DFT results

Task: estimate the r²SCAN result for ZrTiAs2 (P63mc).
Answer: net magnetic moment μ 0.00 μ_B/atom

Q: What does r²SCAN give for Ca2HgTl (Amm2)?
A: The net magnetic moment μ is 0.00 μ_B/atom.

Task: estimate the r2SCAN+rVV10 result for Sr2CaWO6 (P2_1/c).
Answer: net magnetic moment μ 0.00 μ_B/atom

Task: estimate the r²SCAN result for La3Ga5O12 (Ia-3d).
Answer: net magnetic moment μ 0.00 μ_B/atom

Task: estimate the r²SCAN result for TiP (Fm-3m).
Answer: net magnetic moment μ 0.00 μ_B/atom

Q: What does HSE give for PbHg2O4 (Pbam)?
A: The net magnetic moment μ is 0.00 μ_B/atom.

Task: estimate the r²SCAN result for Bi4O7 (P-1).
Answer: net magnetic moment μ 0.00 μ_B/atom

Task: estimate the r²SCAN result for TaNb2B4 (Immm).
Answer: net magnetic moment μ 0.00 μ_B/atom

Q: What does r²SCAN give for TaNb2B2 (P4/mbm)?
A: The net magnetic moment μ is 0.00 μ_B/atom.

Task: estimate the r2SCAN+rVV10 result for YZr2Sn (Cmcm).
Answer: net magnetic moment μ 0.00 μ_B/atom

Q: What does r²SCAN give for SrTi4O9 (Pmmn)?
A: The net magnetic moment μ is 0.00 μ_B/atom.

Task: estimate the r²SCAN result for Ta2Co6C (Fm-3m).
Answer: net magnetic moment μ 0.00 μ_B/atom

Task: estimate the rev-vdW-DF2 result for PdTeSe (P-3m1).
Answer: net magnetic moment μ 0.00 μ_B/atom

Q: What does r²SCAN give for Li3Ir (Fm-3m)?
A: The net magnetic moment μ is 0.00 μ_B/atom.

Task: estimate the HSE result for AgCdGaTe3 (Cm).
Answer: net magnetic moment μ 0.00 μ_B/atom

Q: What does r²SCAN give for HfZr2N4 (Pnma)?
A: The net magnetic moment μ is 0.00 μ_B/atom.